Simulation summary

Compound, Symmetry, Case, Functional, Remark, Result
zirconium(III) nitride (ZrN), Fm-3m, gallium interstitial, r²SCAN, not checked against measurements; it pushes an atom of N off its site, "dissolution energy of Ga, referenced to bulk Ga 8.06 eV"
anatase TiO2 co-doped with 1 Zn and 2 Ta on Ti sites per 16 formula units, -, "space group P-4m2, lowest-energy configuration sampled, fully relaxed at zero pressure, a ≤ b in the parent anatase frame", PBEsol, not checked against measurements, a 3.782 Å; unit-cell edge length b 3.782 Å; unit-cell edge length c 9.716 Å; V/Z 34.75 Å³
amorphous InGaZnO4, -, metal with a share of the trapped electrons at an O vacancy holding one H (charge -1; with two electrons trapped on metals), LAK on r2SCAN geometries, such values missed their lab check; a learned potential made the glass; some sites may ionize in a larger cell; some sites include a lasting rearrangement of the glass; most sites are probably less stable than at charge +1, "mean absolute ⁶⁷Zn quadrupolar coupling constant C_Q over 27 sites where that atom is Zn 22.1 MHz; minimum magnitude of the ⁶⁷Zn quadrupolar coupling constant C_Q over 27 sites where that atom is Zn 9.7 MHz; largest absolute ⁶⁷Zn quadrupole coupling constant C_Q among 27 sites occupied by Zn 49.1 MHz; variability (1 SD) in the magnitude of the ⁶⁷Zn QCC (C_Q) across 27 Zn-occupied sites 10.1 MHz; magnitude of the ⁶⁷Zn quadrupole coupling constant C_Q (e²qQ/h), mean of 5 sites bonded to 2 O and 1 H 28.5 MHz; size of the quadrupole coupling C_Q of ⁶⁷Zn, mean over the 15 sites where it's bonded to 3 O 19.6 MHz"
ferroelectric orthorhombic hafnium(IV) oxide, -, "lanthanum–tantalum defect pair (La_Hf–Ta_Hf), charge -1, spin 1/2, about C1 symmetry, nucleus: O with 1 Ta at 2.13 Å and 3 Hf at 2.14 to 2.23 Å, 2.13 Å from the atom with the most spin", PBEsol on HSE06 geometries, the electron may be partly the host's own, isotropic ¹⁷O HFCC -0.76 MHz; ¹⁷O anisotropic hfi parameter (A∥ − a)/2 -3.61 MHz; CQ(¹⁷O) -1.41 MHz; net unpaired spin inside the atomic Voronoi polyhedron 0.035 electrons
rhombohedral lanthanum aluminium oxide, R-3c, palladium replacing aluminum, DD-RSH-CAM, -, dNN(Pd–O) at q = -3 2.06 Å; palladium displacement from the lattice site in the -3 charge state 0.99 Å
rutile tin(IV) oxide, -, "chromium replacing tin, total magnetization (μB): 1 for q = +1, 2 for q = 0", r2SCAN + one-dimensional multiphonon theory with HSE06 coupling, "the spin is unsure; the carrier changes its orbital on the way; other routes probably dominate; such values missed their lab check badly, and real capture can be far faster", "electron capture cross-section σn at 300 K via direct multiphonon emission, defect charge q = +1 before capture 3.8e-21 cm²; direct multiphonon hole capture cross-section at 300 K, charge state 0 1.9e-19 cm²"
gaseous As(NH2)(OtBu)2, -, name: aminobis(tert-butoxy)arsine, binary-encounter-Bethe (BEB) theory on G0W0 levels//ωB97X-D3(BJ), not checked against measurements, total electron ionization cross section at 10 eV 0.141 Å²; total electron ionization cross section at 12 eV 1.05 Å²; total electron ionization cross section at 15 eV 4.17 Å²; total electron ionization cross section at 20 eV 11.6 Å²; total electron ionization cross section at 30 eV 22.5 Å²; total electron ionization cross section at 50 eV 31.6 Å²
tungsten hemicarbide (W2C), P-31m, "K impurity, Δμi ≤ 0 and vacancy E_f ≥ 0 as the only bounds on the rich limits, no limits from other compounds", optB86b-vdW on r2SCAN geometries, the same calculation in r2SCAN missed its lab check, "activation energy for W-vacancy-mediated diffusion at equilibrium under W-rich conditions, referenced to the most stable site 4.37 eV; activation energy for W-vacancy-mediated diffusion at equilibrium under C-rich conditions, referenced to the most stable site 4.29 eV"
zinc-blende CdTe, F-43m, "Re on Cd's site, net spin 0 μB at charge +1 and 1 μB at charge 0, in a metastable form at charge 0", DD-r2SCAN, a lower electronic state was found, ε(+/0) − Ev 1.37 eV; donor ionization energy (+/0) 0.43 eV
"rearranged form of bare monoclinic ZrO2(001), after adsorbing 2.8 HF per nm²", -, "reaction HF(g) → HF(surface, split or whole), 1.07 nm² cell", r2SCAN+rVV10, "not checked against measurements; a rebuilt layer, which a real surface needn't reach", mean ΔE_rxn from zero up to this coverage -2.47 eV; average ΔE of reaction over the coverage range from 0.9 per nm² to the present coverage -2.33 eV
amorphous InGaZnO_x (In/Ga/Zn molar ratio 1/3/6), -, "O atom (bonded to 2 In and 2 Zn; 2.81 Å from the defect) at an O vacancy holding one H (charge +1; as H on metal; the missing O was bonded to 3 In and 1 Zn; nearest metals In at 2.2 Å, In at 2.5 Å, Zn at 2.5 Å, In at 2.5 Å and In at 3.0 Å)", r²SCAN, such values missed their lab check; a learned potential made the glass, NQCC C_Q for ¹⁷O 3.67 MHz; electric field gradient asymmetry parameter 0.32
amorphous Ga-Zn oxide (Ga:Zn = 2:1), -, "O atom (bonded to 2 Ga and 1 Zn at 1.81 to 2.04 Å), defect-free, quenched sample 8", r²SCAN, such values missed their lab check; a learned potential made the glass, NQCC C_Q for ¹⁷O 5.17 MHz; electric field gradient asymmetry parameter 0.75
titanium monoaluminide (TiAl), P4/mmm, "argon interstitial migration, top of the in-plane migration barrier, (001) plane, Ar in a 3Al+3Ti environment, host Al off-lattice", r²SCAN, "run without spin, though r2SCAN would give the crystal moments", "ħω of Ar (softer of two modes perpendicular to the path, fixed host) 29 meV; energy ħω of the higher of the two Ar modes transverse to the diffusion path (frozen lattice) 34 meV"
hexagonal lanthanum sesquioxide, -, "iron replacing lanthanum, total magnetization (μB): 4 for q = -1, 3 for q = -2", r²SCAN, it has rearranged away from the named sites; one vibration describes it poorly; the host also self-traps holes; such values missed their lab check, "PL FWHM (0 K, hole capture, initial charge -2) 0.36 eV"
amorphous Ga-Zn-O with Ga:Zn = 1:2, -, "O atom (bonded to 3 Zn at 1.85 to 1.89 Å), defect-free, melt-quenched sample 7", HSE06 on r2SCAN geometries, such values missed their lab check; a learned potential made the glass, NQCC C_Q for ¹⁷O 4.01 MHz
adsorbate-free Rh(111) surface, -, "ordered monolayer of the carboxylic acid C5H10O2 (R-COOH → RCOO* + ½ H2, R = butyl), molecules packed at 5.36 per nm², 1 to a cell", optB88-vdW on rev-vdW-DF2 geometries, not checked against measurements; noisy by about 0.05 eV, bare-substrate work function 5.46 eV